Within BLYP, LaFeCN in No. 129 (remark: doubtful: it includes the strain energy of another functional's geometry) is found to have a formation energy per atom of -0.59 eV atom⁻¹.
Within MACE-MPA-0 (machine-learned potential), TiMnIrZn in F-43m (remark: without LO-TO splitting) is found to have a highest phonon wavenumber at q = 0 (without LO–TO splitting) of 222 cm-1.
Within r2SCAN meta-GGA, a (10-10) surface slab of Zr3CoNi2Al3 (thickness t ≈ 12 Å (ordered-cell indices), Fe substitution at the outermost Ni sites) (remark: doubtful) is found to have a magnetization M of 0.02 μB/atom.
A two-dimensional structure of NbReS4 in No. 2 (layer number N = 1) was studied in PET-OMAD-S (machine-learned potential) (remark: doubtful: it includes the strain energy of another functional's geometry), where its formation energy per atom equals -0.83 eV atom⁻¹.
CaFeNiAs2 in No. 119 was studied in PET-OMat-S (machine-learned potential) (remark: not the ground state), where its modulus of rigidity (Hill average) equals 40.00 GPa, its modulus of elasticity (Hill average) equals 100.9 GPa, its stiffness matrix element C11 equals 151.5 GPa, its stiffness matrix element C12 equals 20.93 GPa, its stiffness matrix element C13 equals 50.89 GPa and its stiffness matrix element C33 equals 91.98 GPa.
Within SevenNet-0 (machine-learned potential), the CuZnTe2(11-20) surface in No. 156 (4.1-Å-thick slab) is found to have an E_surf of 0.17 J/m².
The (010) surface of Sc3CoAg2 in Cmmm (20.5 Å film) was studied in r2SCAN meta-GGA, where its DOS near EF (about ±0.2 eV) equals 0.746 states/eV per atom.
the CrPt3(0001) surface in No. 194 (6.7-Å-thick slab) was studied in r2SCAN meta-GGA, where its work function Φ equals 5.30 eV.